Simulation summary

## BaHfS3 (barium hafnium sulfide) (space group #194)
MACE-MPA-0 (machine-learned potential) results
softest optical mode frequency at q = 0 (negative if unstable): -64.51 cm-1